With HSE, we obtain for NdCdAsO in R-3m (remark: 4f levels left out) a theoretical bandgap energy of 1.39 eV. Calculations on TlBa2BiO6 in P2_1/c with r²SCAN yield a magnetic moment of 0.00 μ_B/atom.